{"compound": "hexagonal AlTi2C", "space_group": "P63/mmc", "system": "Na diffusing by the vacancy mechanism, on the Al sublattice, in a pair with one Al vacancy", "method": "r2SCAN meta-GGA", "remark": "a structure wasn't relaxed in its final electronic state", "magnetic moment of Na (at the transition state) [μB]": 0.13, "relaxation volume (at the transition state) [Å³]": 9.7, "shortest Na-Ti distance (at the transition state) [Å]": 2.89, "shortest Na-Al distance (at the transition state) [Å]": 3.11}